{"compound": "Cd₃S₃Se₂Zn₂(11-20) surface", "space_group": "R3m", "system": "6.1 Å slab", "method": "PBEsol", "E_surf [J/m^2]": 0.41}